compound; space group; case; theory; result
TaTi2O6; P-31m, No. 162; P-31m order with 33% unlike pairs; MGGAC; theoretical E_g 0.00 eV
Mg3Pd4Pb2; P-3m1, No. 164; -; vdW-DF-cx; electronic DOS in a window of about ±0.2 eV centered on the Fermi energy 0.305 states/eV per atom
NiAg8In5; Amm2, No. 38; -1.5% biaxial strain in the (001) plane; DFT (PBEsol); "electronic DOS in a window of about ±0.4 eV centered on the Fermi energy 0.326 states/eV per atom; ΔE vs. the undeformed cell 3.671 meV per atom; mean in-plane normal stress in the tension-positive convention -2.254 GPa"
PdCuGa2; P4/mmm, No. 123; -; DFT-LDA; "electronic DOS in a window of about ±0.2 eV centered on the Fermi energy 0.305 states/eV per atom; ⟨v_F⟩ 8.366 10⁵ m/s"